r2SCAN on HSE06 geometries gives Cd on Ga's site next to interstitial Li in wurtzite GaN [P63mc] (charge +1, spin 1/2, about Cs symmetry, nucleus: Ga with 4 N at 1.94 to 1.95 Å, 1.95 Å from the atom with the most spin) a ⁶⁹Ga quadrupolar coupling constant C_Q of 6.89 MHz and a Voronoi spin population of the atom of -0.003 electrons.